{"formula": "4H-ZnS", "sg": "P63mc", "case": "(10-10) surface, 16.7 Å film", "xc": "HSEsol", "theoretical E_g^dir [eV]": 2.849, "observed": "bulk ZnS (4H, P63mc): band gap = 3.85 eV"}
{"formula": "(100) o-HfO2 surface", "sg": "#29", "case": "7.8 Å thick film", "xc": "HSE06@PBE", "theoretical E_g^dir [eV]": 5.843, "observed": "bulk HfO2 (phase not stated): smallest direct gap = 5.9 eV"}